| Crystal | Symmetry | Theory | Result |
|---|---|---|---|
| elpasolite Cs2KAlF6 | Fm-3m, cubic | DFT (r2SCAN) | calculated E_g^dir 7.97 eV |
| intermetallic YIrBi | P-62m, hexagonal | DFT (r2SCAN) | EFG tensor eigenvalue V_zz for Y -3.61 ×10²¹ V/m²; asymmetry parameter η of the Y EFG tensor 0.76; EFG tensor eigenvalue V_zz for Bi 17.6 ×10²¹ V/m²; asymmetry parameter η of the Bi EFG tensor 0.85; magnitude of C_Q(Bi) 179 MHz; position of the highest-frequency peak in the bismuth NQR spectrum 28.0 MHz |
| Cu2MgSnTe4 | Pmn21 | r2SCAN+rVV10 | formation energy -0.35 eV per atom |
| Sr6Ge2N | P2_1/c, monoclinic | DFT (r2SCAN) | V/N 32.3 Å3/atom |
| intermetallic ScTi2Ru3 | P4/mmm, tetragonal | DFT (r2SCAN) | electronic density of states at the Fermi level N(E_F) 0.31 per eV per atom |
| CaNiP4O12 | C2/c, monoclinic | r2SCAN+U | d ln M/d ln V -0.02; bulk modulus 53.6 GPa |
| scandium gold aluminum carbide Sc4AuAlC2 | P-6m2, hexagonal | DFT (r2SCAN) | interband part of Im ε(ω) at a photon energy of 0.5 eV 45; interband part of Im ε(ω) at a photon energy of 0.75 eV 36; interband part of Im ε(ω) at a photon energy of 1 eV 15; interband part of Im ε(ω) at a photon energy of 1.25 eV 13; interband part of Im ε(ω) at a photon energy of 1.5 eV 14; interband part of Im ε(ω) at a photon energy of 2 eV 19 |
| ordered Hg0.8Cd0.2S | P3m1, trigonal | hybrid DFT (HSE06) | calculated E_g 0.66 eV |